Computed values

tetragonal (P42/nmc) phase of Hf$_{0.5}$Zr$_{0.5}$O$_2$ doped with Y on 6.25% of cation sites, with 1.56% of the O sites vacant for charge compensation, zero stress, one Hf$_{15}$Zr$_{15}$Y$_2$O$_{63}$ special quasirandom structure (SQS); HSE06 (remark: not checked against measurements); shortest edge of the pseudocubic cell 5.083 Å; middle edge of the pseudocubic cell 5.090 Å; longest edge of the pseudocubic cell 5.173 Å
antipolar orthorhombic (Pbca) Hf0.5Zr0.5O2 with Ge on 6.25% of the cation sites, clamped to the polar phase's (111) plane at -2% biaxial strain, in its own lowest orientation, one quasi-random Hf15Zr15Ge2O64 cell; r2SCAN (remark: not checked against measurements); shortest edge of the pseudocubic cell 4.988 Å; middle edge of the pseudocubic cell 5.032 Å; longest edge of the pseudocubic cell 5.214 Å
Al,Ta co-doped antipolar orthorhombic Pbca HfO$_2$ with 12.5% Al and 12.5% Ta on the cation sites, zero stress, one Hf$_{24}$Al$_4$Ta$_4$O$_{64}$ special quasirandom structure (SQS); r2SCAN (remark: not checked against measurements); shortest edge of the pseudocubic cell 4.945 Å; middle edge of the pseudocubic cell 5.020 Å; longest edge of the pseudocubic cell 5.169 Å
P21/c Hf$_{0.5}$Zr$_{0.5}$O$_2$ with 6.25% of the cations replaced by Ti, in-plane lattice fixed to the polar phase's (111) plane at 0% biaxial strain, most stable orientation of this phase, one Hf$_{15}$Zr$_{15}$Ti$_2$O$_{64}$ special quasirandom structure; r2SCAN+rVV10 (remark: not checked against measurements; the monoclinic phase is strongly distorted); shortest edge of the pseudocubic cell 5.054 Å; middle edge of the pseudocubic cell 5.162 Å; longest edge of the pseudocubic cell 5.387 Å
polar orthorhombic (Pca21) HfO2 with Ce on 6.25% of the cation sites, clamped to the polar phase's (111) plane at -2% biaxial strain, in its own lowest orientation, one quasi-random Hf30Ce2O64 cell; r2SCAN (remark: not checked against measurements); shortest edge of the pseudocubic cell 5.036 Å; middle edge of the pseudocubic cell 5.056 Å; longest edge of the pseudocubic cell 5.217 Å
polar o-ZrO$_2$ with 3.12% of the cations replaced by Ba and 1.56% of the O sites left vacant as compensation, in-plane lattice fixed to the polar phase's (001) plane at 0% biaxial strain, most stable orientation of this phase, one Zr$_{31}$BaO$_{63}$ special quasirandom structure; r2SCAN (remark: not checked against measurements); shortest edge of the pseudocubic cell 5.074 Å; middle edge of the pseudocubic cell 5.125 Å; longest edge of the pseudocubic cell 5.308 Å
Al-doped t-ZrO$_2$ (P42/nmc) with 6.25% cation substitution, 1.56% charge-compensating and 3.12% uncompensated O vacancies per O site, zero stress, one Zr$_{30}$Al$_2$O$_{61}$ special quasirandom structure (SQS); LDA (remark: not checked against measurements); shortest edge of the pseudocubic cell 5.006 Å; middle edge of the pseudocubic cell 5.009 Å; longest edge of the pseudocubic cell 5.083 Å
t-phase (P42/nmc) HfO$_2$ with an uncompensated O-vacancy concentration of 3.12% of O sites, clamping: polar-phase (001) plane at -2% biaxial strain, orientation: lowest in energy for this phase, cell: Hf$_{32}$O$_{62}$; r2SCAN+rVV10 (remark: not checked against measurements); shortest edge of the pseudocubic cell 4.915 Å; middle edge of the pseudocubic cell 5.126 Å; longest edge of the pseudocubic cell 5.187 Å
ZrO$_2$ + 6.25 at.% Sc (cation basis), orthorhombic Pbca, antipolar, with 1.56% of O sites empty to balance the dopant charge, in-plane lattice fixed to the polar phase's (111) plane at 0% biaxial strain, most stable orientation of this phase, one Zr$_{30}$Sc$_2$O$_{63}$ special quasirandom structure; r2SCAN (remark: not checked against measurements); shortest edge of the pseudocubic cell 5.049 Å; middle edge of the pseudocubic cell 5.118 Å; longest edge of the pseudocubic cell 5.262 Å
polar orthorhombic (Pca21) Hf0.5Zr0.5O2 with Gd on 6.25% of the cation sites and compensating vacancies on 1.56% of the O sites, clamped to the polar phase's (001) plane at -3% biaxial strain, in its own lowest orientation, one quasi-random Hf15Zr15Gd2O63 cell; LDA (remark: not checked against measurements); shortest edge of the pseudocubic cell 4.865 Å; middle edge of the pseudocubic cell 5.056 Å; longest edge of the pseudocubic cell 5.277 Å
monoclinic Hf$_{0.5}$Zr$_{0.5}$O$_2$, space group P21/c, with La on 12.5% and Nb on 12.5% of cation sites, zero stress, one Hf$_{12}$Zr$_{12}$La$_4$Nb$_4$O$_{64}$ special quasirandom structure (SQS); HSE06 (remark: not checked against measurements); shortest edge of the pseudocubic cell 5.200 Å; middle edge of the pseudocubic cell 5.220 Å; longest edge of the pseudocubic cell 5.414 Å
monoclinic (P21/c) Hf0.5Zr0.5O2 with Ga on 6.25% of the cation sites and compensating vacancies on 1.56% of the O sites, clamped to the polar phase's (001) plane at -1% biaxial strain, in its own lowest orientation, one quasi-random Hf15Zr15Ga2O63 cell; PBEsol (remark: not checked against measurements); shortest edge of the pseudocubic cell 4.973 Å; middle edge of the pseudocubic cell 5.183 Å; longest edge of the pseudocubic cell 5.309 Å
antipolar Pbca ZrO$_2$ co-doped with 6.25% La and 6.25% Al on the cation sublattice and charge-compensated by 3.12% vacancies on the O sublattice, zero stress, one Zr$_{28}$La$_2$Al$_2$O$_{62}$ special quasirandom structure (SQS); r2SCAN+rVV10 (remark: not checked against measurements); shortest edge of the pseudocubic cell 5.072 Å; middle edge of the pseudocubic cell 5.125 Å; longest edge of the pseudocubic cell 5.214 Å
monoclinic ZrO$_2$, space group P21/c, with Si on 6.25% and Ti on 6.25% of cation sites, zero stress, one Zr$_{28}$Si$_2$Ti$_2$O$_{64}$ special quasirandom structure (SQS); r2SCAN (remark: not checked against measurements; the monoclinic phase is strongly distorted); shortest edge of the pseudocubic cell 5.114 Å; middle edge of the pseudocubic cell 5.123 Å; longest edge of the pseudocubic cell 5.355 Å
antipolar orthorhombic (Pbca) HfO2 with Mg on 3.12% of the cation sites and compensating vacancies on 1.56% of the O sites, stress-free, one quasi-random Hf31MgO63 cell; PBEsol (remark: not checked against measurements); shortest edge of the pseudocubic cell 4.989 Å; middle edge of the pseudocubic cell 5.057 Å; longest edge of the pseudocubic cell 5.211 Å
tetragonal (P42/nmc) HfO2 with Sc on 6.25% of the cation sites, compensating vacancies on 1.56% of the O sites and uncompensated vacancies on 3.12% of the O sites, stress-free, one quasi-random Hf30Sc2O61 cell; r2SCAN (remark: not checked against measurements; the tetragonal cell is distorted, and is tetragonal only on average); shortest edge of the pseudocubic cell 5.054 Å; middle edge of the pseudocubic cell 5.092 Å; longest edge of the pseudocubic cell 5.157 Å
tetragonal (P42/nmc) phase of HfO$_2$ doped with Pr on 6.25% of cation sites, with 1.56% of the O sites vacant for charge compensation, zero stress, one Hf$_{30}$Pr$_2$O$_{63}$ special quasirandom structure (SQS); PBEsol (remark: not checked against measurements; the tetragonal cell is distorted, and is tetragonal only on average); shortest edge of the pseudocubic cell 5.093 Å; middle edge of the pseudocubic cell 5.095 Å; longest edge of the pseudocubic cell 5.176 Å
monoclinic ZrO$_2$, space group P21/c, with Ga on 3.12% and Nb on 3.12% of cation sites, zero stress, one Zr$_{30}$GaNbO$_{64}$ special quasirandom structure (SQS); r2SCAN+rVV10 (remark: not checked against measurements); shortest edge of the pseudocubic cell 5.117 Å; middle edge of the pseudocubic cell 5.207 Å; longest edge of the pseudocubic cell 5.295 Å
Hf$_{0.5}$Zr$_{0.5}$O$_2$ + 6.25 at.% La (cation basis), orthorhombic Pbca, antipolar, with 1.56% of O sites empty to balance the dopant charge, in-plane lattice fixed to the polar phase's (111) plane at -2% biaxial strain, most stable orientation of this phase, one Hf$_{15}$Zr$_{15}$La$_2$O$_{63}$ special quasirandom structure; PBEsol (remark: not checked against measurements); shortest edge of the pseudocubic cell 4.999 Å; middle edge of the pseudocubic cell 5.061 Å; longest edge of the pseudocubic cell 5.226 Å
antipolar orthorhombic (Pbca) Hf0.5Zr0.5O2 with Ga on 12.5% of the cation sites and Ta on 12.5% of the cation sites, stress-free, one quasi-random Hf12Zr12Ga4Ta4O64 cell; LDA (remark: not checked against measurements); shortest edge of the pseudocubic cell 4.918 Å; middle edge of the pseudocubic cell 4.977 Å; longest edge of the pseudocubic cell 5.144 Å
(Lu, Nb)-codoped t-Hf$_{0.5}$Zr$_{0.5}$O$_2$ (P42/nmc) with dopants on 12.5% and 12.5% of cation sites, respectively, zero stress, one Hf$_{12}$Zr$_{12}$Lu$_4$Nb$_4$O$_{64}$ special quasirandom structure (SQS); HSE06 (remark: not checked against measurements); shortest edge of the pseudocubic cell 5.085 Å; middle edge of the pseudocubic cell 5.100 Å; longest edge of the pseudocubic cell 5.190 Å
ZrO$_2$ + 6.25 at.% Gd (cation basis), orthorhombic Pbca, antipolar, with 1.56% of O sites empty to balance the dopant charge, in-plane lattice fixed to the polar phase's (111) plane at +1% biaxial strain, most stable orientation of this phase, one Zr$_{30}$Gd$_2$O$_{63}$ special quasirandom structure; PBEsol (remark: not checked against measurements); shortest edge of the pseudocubic cell 5.072 Å; middle edge of the pseudocubic cell 5.125 Å; longest edge of the pseudocubic cell 5.278 Å
tetragonal (P42/nmc) phase of Hf$_{0.5}$Zr$_{0.5}$O$_2$ doped with Er on 12.5% of cation sites, with 3.12% of the O sites vacant for charge compensation, zero stress, one Hf$_{14}$Zr$_{14}$Er$_4$O$_{62}$ special quasirandom structure (SQS); LDA (remark: not checked against measurements); shortest edge of the pseudocubic cell 5.054 Å; middle edge of the pseudocubic cell 5.068 Å; longest edge of the pseudocubic cell 5.070 Å
tetragonal (P42/nmc) Hf0.25Zr0.75O2, stress-free, one quasi-random Zr24Hf8O64 cell; r2SCAN+rVV10; shortest edge of the pseudocubic cell 5.073 Å; middle edge of the pseudocubic cell 5.073 Å; longest edge of the pseudocubic cell 5.195 Å